{"formula": "Sc5Si3", "sg": "P63/mcm", "case": "Mg substituting for Sc (15-fold site), 1 in 20", "xc": "r2SCAN", "a-axis length [angstrom]": 7.873, "lattice parameter c [angstrom]": 5.855, "average distance from the impurity site to the 15 nearest atoms [angstrom]": 3.258, "relative change in volume per atom [%]": -0.025}
{"formula": "Al5 In1 N5 P1", "sg": "Cm", "case": "neutral N-site vacancy (site 4 of 5), 36-atom supercell, elemental reference states", "xc": "PET-OMat-S (machine-learned potential)", "E_form [eV]": 2.20}